DFT results

transition-state theory on HSE06-D3(BJ)//r2SCAN+rVV10 gives the reaction [CH3O3S]* + HfCl4 → Cl* + [CH3O3S]HfCl3 at a full inhibitor layer of methanesulfonic acid (bound by MeSO3H + OH* → CH3SO3* + H2O; 3.4 per nm²) on a-SiO2 with an OH site density of 4.1 sites/nm² (1.45 nm² cell, gas at 10 Pa) (remark: not checked against measurements; one patch of a glass that a learned potential made; the slab has a lower form; with estimated vibrations) a common logarithm of the net per-site reaction rate in s⁻¹ at 150 °C, competition from other reactions ignored of -3.0, a common logarithm of the net per-site reaction rate in s⁻¹ at 250 °C, competition from other reactions ignored of -1.5 and a common logarithm of the net per-site reaction rate in s⁻¹ at 350 °C, competition from other reactions ignored of -1.5.
transition-state theory on r2SCAN+rVV10 predicts that the reaction N-[C4H8O]* + HfI4 → N-HfI3* + [C4H8O]I* at a full inhibitor layer of butanal (bound by butanal → C4H8O*; 0.9 per nm²) on non-crystalline Si3N4 with 4.3 surface NH2 and 4.3 surface NH per square nanometer (1.16 nm² cell, gas at 10 Pa) (remark: not checked against measurements; an unconfirmed saddle; its edge-sharing tetrahedra may be unusually reactive; one patch of a glass that a learned potential made; the slab has a lower form; with estimated vibrations) has a base-10 logarithm of the Arrhenius A factor for reaction from the adsorbed precursor state in s⁻¹ at 250 °C of 13.1 and a lg(k/s⁻¹) for the reaction starting from the adsorbed state, 250 °C of 2.0.
RPBE//rev-vdW-DF2 predicts that the bond scission of adsorbed SiH3Br that gives SiH2Br* and H* on molybdenum (110) (remark: not checked against measurements) has a ΔE of reaction with adsorbates at infinite separation of -0.41 eV.
PBE0-D3(BJ)/SMD//B3LYP-D4 predicts that the Sn–O bond-breaking reaction between HF2⁻ and Sn(OH)3-OSi(OH)3 (tin silicate in the cluster approximation) under aqueous conditions (3 further explicit waters, etchant at 1 mol/L, a path on which the metal first binds the new group) (remark: this method missed its lab check; includes the metal's uptake of water; the metal may hold too few waters; forms with a further bridge, which can be much lower, were left out) has a ΔG(separated reactants → Int3, 25 °C) with the bond unbroken and a new metal-bound group other than H₂O of -67.3 kJ mol⁻¹, a Gibbs free energy change at 25 °C on going from the separated reactants to transition state 4 (breaking of the Sn-O bond) of -42.3 kJ mol⁻¹ and a relative free energy of the product complex (PC) at 25 °C, with the sum of the isolated reactants set to zero of -75.9 kJ mol⁻¹.
ωB97M-V//ωB97X-D3(BJ) predicts that gaseous MoCl(PMe3)2⁻ (anion of: chlorobis(trimethylphosphine)molybdenum) has a GS spin multiplicity of 3.
RPBE//r2SCAN+rVV10 predicts that the etch step PF3(g) → F (on 1 Ti) + PF2 (on 1 O and 1 Ti) (PF3 breaking its P-F bond) on (110)-oriented rutile TiO2 with a bare surface (1.15 nm² cell) (remark: not checked against measurements; sensitive to the slab's thickness) has an activation energy from the adsorbed state of 0.90 eV, a ΔE_TS (relative to the separated reactants) of 1.18 eV, a reverse reaction barrier of 1.72 eV and an overall activation barrier (maximum energy increase from any state to a subsequent one) of 1.18 eV.
optB88-vdW//rev-vdW-DF2 predicts that cyclo[CH2CH2CH2CH2CH2]* → cyclo[CH2CH2CH2CH2CH]* + H* on Hf/N-terminated HfN(100) (remark: not checked against measurements; the program warned about an electronic state) has a ΔE of reaction with adsorbates at infinite separation of -0.34 eV.
ωB97M-V/C-PCM//B3LYP-D4 gives Si–O bond cleavage in Si(OH)3-OAl(OH)2(H2O) (aluminum silicate cluster model) by HF in aqueous solution (3 further explicit waters, etchant at 1 mol/L, associative path) (remark: this method missed its lab check; the metal has fewer neighbors than in many solids, so may react far more easily than its film; the metal may hold too few waters; forms with a further bridge, which can be much lower, were left out) a Gibbs energy of activation at 25 °C taken as the largest increase from the reactants or any preceding minimum of 69.7 kJ mol⁻¹ and a per-bond log10 TST rate (rate in s⁻¹) for 1 M etchant at T = 25 °C of 0.6.
transition-state theory with Eckart tunneling on ωB97M-V//ωB97X-D3(BJ) gives the gas-phase protolysis ZrF4 + CH3OH → Zr(CH3O)F3 + HF (remark: this method missed its lab check on rates; overstated, as the saddle lies below the reactants) a log10 of the fraction of collisions leading to reaction at 100 °C (high-pressure limit) of -4.4, a log10 of the fraction of collisions leading to reaction at 200 °C (high-pressure limit) of -4.2, a log10 of the fraction of collisions leading to reaction at 300 °C (high-pressure limit) of -4.3 and a log10 of the fraction of collisions leading to reaction at 400 °C (high-pressure limit) of -4.3.
HISS gives a vacancy of N next to interstitial H in wurtzite GaN (space group P63mc) (net spin 1 μB at charge +1 and 0 μB at charge 0) (remark: one charge is never the lowest (negative U); such values missed their lab check) a PL band width W(0 K) for hole capture by the 0 state of 0.47 eV.
r2SCAN+rVV10 predicts that Hf0.5Zr0.5O2 in the tetragonal P42/nmc structure with Gd replacing 12.5% of the cations, charge-balanced by vacancies on 3.12% of the O sites (clamped to the polar phase's (001) plane at +2% biaxial strain, in its own lowest orientation, one quasi-random Hf14Zr14Gd4O62 cell) (remark: this method missed its lab check; the tetragonal cell is distorted, and is tetragonal only on average) has a direction-averaged clamped-strain static permittivity of 29.7, a static ε_zz at fixed strain, z along the film normal and the fourfold axis normal to z of 30.5, a smallest principal static relative permittivity, strain-clamped of 24.4, an intermediate principal static dielectric constant at constant strain of 29.5 and a greatest principal value of the static relative permittivity tensor at zero strain change of 35.3.
r2SCAN+rVV10//rev-vdW-DF2 gives SiI2 adsorbed on Ni/Si-terminated NiSi(111) (remark: the same calculation in rev-vdW-DF2 missed its lab check on binding energies; the surface itself rearranges; a bond is so stretched that an adsorbate may be little more than its pieces; some starts fell apart, so it may be short-lived) a Gibbs adsorption energy within the harmonic approximation at 200 °C and 10 Pa of -1.96 eV, a Gibbs adsorption energy within the harmonic approximation at 300 °C and 10 Pa of -1.69 eV and a Gibbs adsorption energy within the harmonic approximation at 400 °C and 10 Pa of -1.42 eV.